{"compound": "Au (gold)", "space_group": "Fm-3m, no. 225", "system": "Te on Au's site at the coherent twin boundary on (111)", "method": "r2SCAN (VASP)", "Bader charge of Te (on the site nearest the fault plane) [e]": 0.4, "shortest Te-Au distance (on the site nearest the fault plane) [Å]": 2.984, "displacement of Te off its site (on the site nearest the fault plane) [Å]": 0.00, "Bader charge of Te (far from the fault) [e]": 0.4, "shortest Te-Au distance (far from the fault) [Å]": 2.974, "displacement of Te off its site (far from the fault) [Å]": 0.00}